[optB88-vdW//rev-vdW-DF2] Hacac* → acac* + H* on the Ru(0001) surface, Hacac: acetylacetone (enol), acac: acetylacetonate (remark: the same calculation in rev-vdW-DF2 missed its lab check): E_TS − E_IS, with the adsorbed reactant as initial state = 0.66 eV, apparent activation energy relative to the gas-phase reactant = -1.08 eV
[RPBE//rev-vdW-DF2] decomposition of surface-bound Al(CH3)3F to surface-bound Al(CH3)2F and CH3 on aluminum-terminated RuAl(100) (remark: the saddle has no imaginary mode on a rigid slab): E_TS − E_IS, with the adsorbed reactant as initial state = 0.05 eV